Simulation summary

CaInB3O7 in Cmme | HSE06 | E_f: -2.47 eV/atom
La3NTe3 in Cmce, (100) surface | r2SCAN+rVV10 | surface formation energy: 0.53 J m-2
Ba4 Cr1 Fe3 O32 S8 in P1̄ | r2SCAN+U | volume per atom: 13.7 Å³/atom
(1 3 0)-oriented Al1 N1 Ta3 surface in Cmcm | r2SCAN | meta-GGA (r2SCAN) adsorption energy for *H: -0.95 eV
(1 1 0)-oriented La2 Si1 surface in I4/mcm | r2SCAN | surface formation energy: 0.86 J m-2
Cd3 Cs2 S4 in Ibam | r2SCAN | theoretical density: 4.52 g/cc | energy above the convex hull of competing phases: -37 meV/atom | cohesion energy: 2.89 eV/atom
Hf5 Hg4 N4 in R3̄m | r2SCAN | volume per atom: 16.3 Å³/atom
(011̄1)-oriented Ba1 Se2 Sn2 Te1 surface in P3̄m1 | r2SCAN+rVV10 | surface formation energy: 0.36 J m-2
I1 Mo1 Nb1 Te3 in C2/m | HSE06 | theoretical energy gap: 0.00 eV
ScZrN2 in P4/mmm, (110) surface | r2SCAN | surface formation energy: 1.50 J m-2
MnP-type nickel germanide | r2SCAN | theoretical density: 8.20 g/cc | energy above the convex hull of competing phases: -38 meV/atom | cohesion energy: 4.53 eV/atom | DOS at EF: 0.29 per eV per atom
O3-sodium chromite in R3̄m | HSE06 | volume per atom: 10.1 Å³/atom